DFT results

4H-silicon carbide, B(C)-Sc(Si) pair, ground-state structure at each charge state q | r2SCAN meta-GGA (remark: the pair may not be bound; its two charges lie on unlike sites or axes; not checked against measurements) | (−1/−2) level relative to the valence band maximum: 2.05 eV | d(ET − EV)/dp, -1/-2 level: 7 meV/GPa | pressure coefficient of the energy separation from the (-1/-2) level up to the CBM: -4 meV/GPa
c-boron nitride, Ni(B), M_tot = 3 μ_B at q = 0, M_tot = 2 μ_B at q = -1 | HISS (remark: this method missed its lab check) | (0/−1) level relative to the valence band maximum: 2.90 eV | (0/−1) level's depth below the conduction band minimum: 3.75 eV
MgO (space group Fm-3m), Ti on Mg's site, net spin 1 μB at charge +1 and 2 μB at charge 0 | HSE06 hybrid DFT | (+1/0) level relative to the valence band maximum: 4.95 eV | (+1/0) level's depth below the conduction band minimum: 1.59 eV
MgZnSe2 (space group P-4m2), Ta on Zn's site, an ordered alloy | HSE06 hybrid DFT (remark: spin-orbit coupling matters here, and is left out; less sure for a partly filled d or f shell; the host's gap may be too narrow) | (+3/+2) level relative to the valence band maximum: 0.55 eV | (+3/+2) level's depth below the conduction band minimum: 2.39 eV | (+2/+1) level relative to the valence band maximum: 1.21 eV | (+2/+1) level's depth below the conduction band minimum: 1.73 eV | (+1/0) level relative to the valence band maximum: 2.74 eV | (+1/0) level's depth below the conduction band minimum: 0.20 eV
ordered Hf0.5Zr0.5O2 (space group Pc), C(O)-Y(Hf) pair, ordered alloy, lowest-energy configuration for each charge state | DD-r²SCAN (remark: the pair may not be bound; its two charges lie on unlike sites or axes; not checked against measurements) | (−1/−2) level relative to the valence band maximum: 3.70 eV | d(ET − EV)/dp, -1/-2 level: 19 meV/GPa | pressure coefficient of the energy separation from the (-1/-2) level up to the CBM: -6 meV/GPa
adsorbed Co atom (Co_ad) on free-standing monolayer 1T-HfS2 | rev-vdW-DF2 (remark: a shallow level, mostly set by the cell's size; depends on the cell's size; such values missed their lab check) | (+1/0) level relative to the valence band maximum: 0.62 eV | (+1/0) level's depth below the conduction band minimum: 0.61 eV | ε(+1/0) vs. vacuum: -5.90 eV
ordered Mg0.125Zn0.875Se (space group F-43m), Ti(i), alloy with an ordered atomic arrangement | r²SCAN with HSE06 band edges (remark: a lower state may be missing; less sure for a partly filled d or f shell; an unsure finite-size correction; a charge may not be stable; the host's gap may be too narrow) | (+3/+2) level relative to the valence band maximum: 0.36 eV | (+3/+2) level's depth below the conduction band minimum: 2.13 eV
α-quartz silica, Zr(Si)-H(i) pair, spin-polarized, total moment 1 μB at charge state 0 and 0 μB at charge state -1, not the lowest-energy structure but a metastable one at charge state 0 | DD-r²SCAN (remark: one charge is never the lowest (negative U)) | (0/−1) level relative to the valence band maximum: 5.82 eV | (0/−1) level's depth below the conduction band minimum: 4.76 eV